At the r2SCAN level, a (11-2)-oriented surface of AlGeO2N in Cc (remark: may be polar) shows a surface energy σ of 1.98 J/m².
At the r2SCAN level, the (100) surface of LuAlO3 in Ia-3 shows a surface energy σ of 1.74 J/m².
According to r2SCAN, the (110) surface of Pd16Se7 in I-43m has a surface energy σ of 0.80 J/m².
At the r2SCAN level, a (112)-oriented surface of ordered GeAs1.5P0.5 in Cm shows a surface energy σ of 0.50 J/m².
At the r2SCAN level, a (10-10)-oriented surface of Mn2OsN (manganese osmium nitride) in P-6m2 (no spin) shows a surface energy σ of 3.38 J/m².
At the r2SCAN level, a (131)-oriented surface of SrFe2O4 (strontium iron oxide) in Cmc2_1 (remark: perhaps lowered by a distortion) shows a surface energy σ of 1.24 J/m².
At the r2SCAN level, a (10-11)-oriented surface of intermetallic Ca3Rh5In in P-3m1 shows a surface energy σ of 1.36 J/m².
At the r2SCAN level, a (11-21)-oriented surface of hexagonal nickel(II) selenide in P6_3/mmc (remark: may be polar) shows a surface energy σ of 0.80 J/m².
According to r2SCAN, a (010)-oriented surface of tribarium diantimonide in Fddd has a surface energy σ of 0.28 J/m².
According to r2SCAN+rVV10, the (103) surface of ZnAlNOF6 in Imma (remark: perhaps lowered by a distortion) has a surface energy σ of 0.47 J/m².
According to r2SCAN+rVV10, the (11-20) surface of Cu2SbI2 in R3m has a surface energy σ of 0.36 J/m².
At the r2SCAN+rVV10 level, a (10-14)-oriented surface of ordered Na0.5Li0.5SnBr1.5Cl1.5 in R3 shows a surface energy σ of 0.22 J/m².